Simulation summary

monoclinic (NF₃)₂·HF (space group No. 5) | BSE on r2SCAN | linear dichroism at the N 1s absorption edge: 24.42 Mb | energy of the first N K-edge peak below the conduction band minimum (BSE): 8.9 eV
triclinic C₃H₅NS₂ (space group No. 2) | BSE on r2SCAN | linear dichroism at the N 1s absorption edge: 7.63 Mb | energy of the first N K-edge peak below the conduction band minimum (BSE): 3.2 eV